Simulation summary

Experimentally, unstrained AlTi3 (P63/mmc) has a band gap of 0 eV (metallic, no gap). When AlTi3 [P6_3/mmc] (+2.4% shear, axes [0001] and [1-100]) is calculated with HSEsol, the calculated energy gap is 0.0 eV.